When NiCoB [Fmmm] (-3.6% equibiaxial strain in (100), other strain components zero) is calculated with GGA-PBEsol, the average nearest-neighbor distance is 2.049 Å, the shortest Ni–neighbor distance in the first coordination shell is 2.053 Å and the longest Ni–neighbour distance in the first coordination sphere is 2.611 Å.